free-standing wurtzite (P6_3mc) AlN(0001) slab with 6 cation layers, 2×2 lateral supercell (A = 33 Å²), Cl⁻ anions added on the positive polar face and H⁺ cations on the negative one, 2 per face by r2SCAN+rVV10 (remark: not checked against measurements; rough; far above the gap, so probably not the lowest triplet) -> energy of a triplet state above the singlet 4.3 eV
free-standing (101) slab of polar orthorhombic (Pca21) HfO2 with 8 cation layers, polar axis along c, each face with 1 extra O in peroxide form per 36 Å² surface cell by r2SCAN+rVV10 (remark: not checked against measurements; only metastable; rough) -> energy of a triplet state above the singlet 3.5 eV
a free-standing (-111) film of 5 cation layers cut from monoclinic (P21/c) ZrO2, with 1 × (O replaced by 2 Cl) on each face per 44 Å² cell by r2SCAN+rVV10 (remark: not checked against measurements; rough) -> energy of a triplet state above the singlet 4.2 eV